Computed values

With r²SCAN, we obtain for La$_3$FeGaS$_7$ in P6$_3$, #173 a maximum spin moment within an atomic sphere of 3.36 μ_B, a mean spin splitting ⟨ΔE$_s$⟩ of the filled bands (topmost 1 eV) of 0.012 eV, an average spin splitting in the lowest 1 eV of unoccupied states of 0.006 eV and an energy of the lowest competing magnetic order relative to the lowest altermagnetic order of 0.1 meV per magnetic atom.